Computed values

IrSi [Pnma], unsupported (101) film with a thickness of 1.25 nm, made, 18-atomic-layer slab, both surfaces Ir-terminated, unrelaxed spacing of 0.21 Å to the subsurface Si layer, T = 300 K, transport along [10-1] by RPBE on rescaled r²SCAN geometries (remark: not checked against measurements; functionals differ widely on its moments) => ballistic-limit G/W 4.28 G₀/nm, ballistic electrical conductance divided by cross-section area 0.263 ×10¹⁵ S/m², ballistic G/A as a fraction of the bulk value 0.986, electrical conductivity normalized to the bulk value for the same constant relaxation time 0.842
NbSi2 [P6222], free-standing 1.1 nm thick (0001) film, 5 atomic layers, 300 K, current along [10-10] by RPBE on rescaled r²SCAN geometries (remark: not checked against measurements) => ballistic-limit G/W 7.80 G₀/nm, ballistic electrical conductance divided by cross-section area 0.546 ×10¹⁵ S/m², ballistic G/A as a fraction of the bulk value 1.60, electrical conductivity normalized to the bulk value for the same constant relaxation time 1.04
Ta2Si [I4/mcm], unsupported (100) film with a thickness of 1.03 nm, made, 10 atomic layers, Si-terminated on both sides, T = 300 K, transport along [010] by PBEsol on rescaled r²SCAN geometries (remark: not checked against measurements) => ballistic-limit G/W 3.83 G₀/nm, ballistic electrical conductance divided by cross-section area 0.290 ×10¹⁵ S/m², ballistic G/A as a fraction of the bulk value 0.733, electrical conductivity normalized to the bulk value for the same constant relaxation time 0.606
AuAl2 [Fm-3m], free-standing 1.7 nm thick (100) film, 11 atomic layers, both faces Al-terminated, 300 K, current along [001] by r²SCAN (remark: not checked against measurements) => Sharvin conductance per width G_Sh/W at a Fermi-level offset of -0.2 eV 17.7 G₀/nm, Sharvin conductance per width G_Sh/W at a Fermi-level offset of -0.1 eV 17.8 G₀/nm, Sharvin conductance per width G_Sh/W at a Fermi-level offset of +0.1 eV 15.8 G₀/nm, Sharvin conductance per width G_Sh/W at a Fermi-level offset of +0.2 eV 15.3 G₀/nm
PtAl [P213], unsupported (100) film with a thickness of 1.22 nm, made, 10-atomic-layer slab, both sides Al/Pt-terminated and cleaved 0.92 Å above the next Al/Pt plane, top side covered by an ordered O overlayer (4.2 atoms nm⁻²), at 300 K, current parallel to the more conductive in-plane <100> axis by PBEsol on rescaled r²SCAN geometries (remark: not checked against measurements) => Sharvin conductance per width G_Sh/W at a Fermi-level offset of -0.2 eV 4.98 G₀/nm, Sharvin conductance per width G_Sh/W at a Fermi-level offset of -0.1 eV 4.81 G₀/nm, Sharvin conductance per width G_Sh/W at a Fermi-level offset of +0.1 eV 3.30 G₀/nm, Sharvin conductance per width G_Sh/W at a Fermi-level offset of +0.2 eV 3.96 G₀/nm
Re [P63/mmc], free-standing 1.12 nm thick (0001) film, 5 atomic layers, 300 K, current along [1-100] by r²SCAN (remark: not checked against measurements) => Sharvin conductance per width G_Sh/W at a Fermi-level offset of -0.2 eV 16.7 G₀/nm, Sharvin conductance per width G_Sh/W at a Fermi-level offset of -0.1 eV 17.7 G₀/nm, Sharvin conductance per width G_Sh/W at a Fermi-level offset of +0.1 eV 18.2 G₀/nm, Sharvin conductance per width G_Sh/W at a Fermi-level offset of +0.2 eV 18.4 G₀/nm